Computed values

We ran PBEsol on trigonal ordered PbSe₀.₅Te₀.₅ [P3m1, trigonal] and found that its lowest Γ-point phonon frequency excluding acoustic modes (imaginary reported as negative) is 28.57 cm⁻¹.